Calculated properties

| Compound | Space group | Method | Remark | Result |
|---|---|---|---|---|
| Ta2Te3 | P2_1/m | PET-OMat-S (machine-learned potential) | doubtful: it relaxed to a cell whose proportions differ from the given one's by over 8% | Voigt–Reuss–Hill shear modulus 12.08 GPa; E_VRH 29.46 GPa; ω_max(Γ) of the simulation cell 222.1 cm^-1; Voigt-Reuss-Hill Poisson ratio ν_VRH 0.219; longitudinal sound speed in the polycrystalline material 1.996 km s⁻¹; isotropic aggregate V_S 1.198 km s⁻¹ |
| Zn3Be2SSe4 | Imm2 | PET-OMat-S (machine-learned potential) | - | Voigt–Reuss–Hill shear modulus 36.72 GPa; E_VRH 92.65 GPa; ω_max(Γ) of the simulation cell 517.0 cm^-1; Voigt-Reuss-Hill Poisson ratio ν_VRH 0.262; longitudinal sound speed in the polycrystalline material 4.974 km s⁻¹; isotropic aggregate V_S 2.826 km s⁻¹ |
| PdSrBa2 | Immm | PET-MAD-S 1.6 (machine-learned potential) | - | Voigt–Reuss–Hill shear modulus 8.03 GPa; E_VRH 20.83 GPa; Voigt-Reuss-Hill Poisson ratio ν_VRH 0.297; longitudinal sound speed in the polycrystalline material 2.607 km s⁻¹; isotropic aggregate V_S 1.402 km s⁻¹; Θ_D (elastic) 128.6 K |
| Co2Cr2VNb3 | I4mm | PET-OMat-S (machine-learned potential) | - | Voigt–Reuss–Hill shear modulus 55.73 GPa; E_VRH 152.5 GPa; ω_max(Γ) of the simulation cell 287.9 cm^-1; mixing enthalpy with respect to P4/mmm V2CrCo and P4/mmm Nb2CrCo 24.28 meV per atom; Voigt-Reuss-Hill Poisson ratio ν_VRH 0.368; longitudinal sound speed in the polycrystalline material 5.729 km s⁻¹ |
| Al2Y4La | R-3m | PET-OMat-S (machine-learned potential) | - | Voigt–Reuss–Hill shear modulus 25.66 GPa; E_VRH 65.02 GPa; c11 88.44 GPa; c12 32.02 GPa; c13 18.58 GPa; c33 103.5 GPa |
| PdMnSrAs2 | I-4m2 | MACE-MPA-0 (machine-learned potential) | doubtful: it relaxed to a cell whose proportions differ from the given one's by over 8% | Voigt–Reuss–Hill shear modulus 20.96 GPa; E_VRH 55.64 GPa; c11 96.41 GPa; c12 25.57 GPa; c13 43.96 GPa; c33 65.46 GPa |
| Hg5S2Se3 | Cm | PET-MAD-S 1.6 (machine-learned potential) | - | Voigt–Reuss–Hill shear modulus 13.03 GPa; E_VRH 35.90 GPa; ω_max(Γ) of the simulation cell 261.7 cm^-1; Voigt-Reuss-Hill Poisson ratio ν_VRH 0.378; longitudinal sound speed in the polycrystalline material 2.944 km s⁻¹; isotropic aggregate V_S 1.304 km s⁻¹ |
| HgCd4S2TeSe2 | Cm | PET-OMAD-S (machine-learned potential) | - | Voigt–Reuss–Hill shear modulus 15.08 GPa; E_VRH 41.19 GPa; ω_max(Γ) of the simulation cell 283.3 cm^-1; mixing enthalpy with respect to Cm Cd4HgS2Se3 and Cm Cd4HgS2Te3 7.606 meV per atom; Voigt-Reuss-Hill Poisson ratio ν_VRH 0.366; longitudinal sound speed in the polycrystalline material 3.460 km s⁻¹ |
| Sn4S7O | R3m | DFT (PBEsol) | - | Voigt–Reuss–Hill shear modulus 29.95 GPa; E_VRH 74.06 GPa; ω_max(Γ) of the simulation cell 400.9 cm^-1; mixing enthalpy with respect to Fd-3m SnS2 and Fd-3m SnO2 20.25 meV per atom; Voigt-Reuss-Hill Poisson ratio ν_VRH 0.236; longitudinal sound speed in the polycrystalline material 4.390 km s⁻¹ |
| Te5S | P1 | PET-OMAD-S+D3(BJ) (machine-learned potential) | - | Voigt–Reuss–Hill shear modulus 14.75 GPa; E_VRH 39.69 GPa; ω_max(Γ) of the simulation cell 189.3 cm^-1; Voigt-Reuss-Hill Poisson ratio ν_VRH 0.345 |
| Al4GaInSb6 | Cm | PET-OMAD-S (machine-learned potential) | - | Voigt–Reuss–Hill shear modulus 27.39 GPa; E_VRH 69.46 GPa; Voigt-Reuss-Hill Poisson ratio ν_VRH 0.268; Vickers hardness predicted by an empirical model 4.136 GPa; longitudinal sound speed in the polycrystalline material 4.269 km s⁻¹; isotropic aggregate V_S 2.404 km s⁻¹ |
| MgCaLiNaBr6 | R3 | PET-MAD-S 1.6 (machine-learned potential) | - | Voigt–Reuss–Hill shear modulus 12.36 GPa; E_VRH 31.71 GPa; c11 37.94 GPa; c12 14.55 GPa; c13 18.30 GPa; c33 42.05 GPa |